First-principles data

Formula, Space group, System, Theory, Remark, Result, experiment
GeV2O7, "P-42_1m, no. 113", -, r²SCAN, -, net moment 0.0 μB per atom, -
LiYO2, "R-3m, no. 166", (10-14) face, r²SCAN, -, surface energy 0.8 J/m², -
wurtzite cobalt monoxide, "P6_3mc, no. 186", -, r²SCAN+U, -, calculated least direct gap 1.33 eV, -
BaBeO2, "Cmcm, no. 63", -, HSE06, -, calculated least direct gap 4.62 eV; calculated band gap with spin-orbit coupling 4.35 eV, -
Nb16Sn5C12, "P-6m2, no. 187", -, r²SCAN+rVV10, -, volume 14 Å³ per atom, -
MgGa2Te4, "I-4, no. 82", -, HSE06, -, calculated least direct gap 2.44 eV; calculated band gap with spin-orbit coupling 1.88 eV, -
BaSn2TeSe2, "P-3m1, no. 164", (01-12) face, r²SCAN+rVV10, -, surface energy 0.3 J/m², -
Mo3SiAs3, "P6_3/m, no. 176", -, r²SCAN+rVV10, -, shear modulus 55 GPa; Young's modulus 142 GPa, -
YB3O6 (yttrium metaborate), "P2_1/c, no. 14", (001) face, r²SCAN, -, surface energy 0.5 J/m², -
SnWO4, P213, -, HSE06, -, calculated band gap 5.0 eV, "band gap = 2.6 eV (β, cubic)"
Li2Ca2MgSiN4, "P2_1/m, no. 11", -, r²SCAN, -, density 2.94 g/cm³; energy above competing phases 35 meV/atom; cohesive energy 4.36 eV/atom, -
Mg2VO5, "Pnnm, no. 58", "(101) face, on: anion", r²SCAN+U, -, adsorption energy of H on an anion -2.83 eV, -
Li2ThN2, P-3m1, -, r²SCAN+D4, -, energy of formation -1.2 eV per atom, -
Sr3Rh2Bi3, "Cmcm, no. 63", -, r²SCAN+rVV10, -, mean energy of a set of vacancies 1.38 eV, -
Sc8Co12ZnSi3, "P-3m1, no. 164", -, r²SCAN, the magnetic order is undecided, largest atomic moment 1.57 μB; magnetisation 0.00 T; size of the spin polarisation at Fermi level 0.00 %; lead of parallel spins over the best other order -2 meV per magnetic atom, -
Mg7Ga8SnSe12S8, "Pc, no. 7", -, HSE06+D3, -, energy of formation -1.1 eV per atom, -